Computed values

We ran DFT-PBEsol on Ag2CdSiSe2S2 (space group Pc, No. 7) and found that its aggregate shear-wave velocity V_S is 1.775 km/s and its Debye temperature Θ_D from the average sound velocity is 209.3 K.
We ran DFT (LDA) on MgLaCu2 (space group Fm-3m) (+3.6% biaxial strain in the (111) plane) and found that its density of states within about 0.2 eV of the Fermi energy is 0.711 states/eV per atom, its average band velocity magnitude at E_F is 4.142 10⁵ m/s and its ⟨σ_∥⟩ (tension positive) is 3.221 GPa.
We ran DFT (LDA) on NbSnS2Se2 (space group P-6m2) (at 0.5 GPa) and found that its mean atomic volume is 20.3 Å³ per atom.
When the titanium gallium silicide TiGaSi (space group Cmcm, No. 63) is calculated with DFT-PBEsol, the density of states within about 0.2 eV of the Fermi energy is 0.514 states/eV per atom, the G_VRH is 91.40 GPa, the Young's modulus (Voigt–Reuss–Hill average) is 221.7 GPa, the Hill-averaged Poisson ratio is 0.213, the speed of sound (longitudinal, polycrystalline) is 6.754 km/s and the aggregate shear-wave velocity V_S is 4.079 km/s.